{"formula": "Fm3̄m Au(111)/Pnma YF₃(010) junction", "xc": "r2SCAN+rVV10", "remark": "this method failed a lab check: work of separation", "work of separation [J/m²]": 0.382}
{"formula": "Ti2AlC on In2AsP(001)", "xc": "r2SCAN with HSE06 band edges", "remark": "this method failed a lab check: a barrier's change between two contacts on one III–V crystal; this method failed a lab check: a barrier's change between two nitrides or other such compounds on Si or Ge", "electron barrier [eV]": -0.251, "hole barrier [eV]": 1.00}